Within r²SCAN, indium monophosphide [F4̄3m, cubic] (uniaxial tension along [100] superimposed on a constant hydrostatic pressure of 8 GPa, other stress components relaxed, stress and strain relative to the hydrostatic state) (remark: past the first instability in r2SCAN) is found to have a true axial stress σ_t under 20% tensile strain of 17.2 GPa, a true axial stress σ_t under 22.5% tensile strain of 19.6 GPa, a true axial stress σ_t under 25% tensile strain of 21.7 GPa, a true axial stress σ_t under 27.5% tensile strain of 23.2 GPa, a true axial stress σ_t under 30% tensile strain of 24.1 GPa and a true axial stress σ_t under 32.5% tensile strain of 24.2 GPa.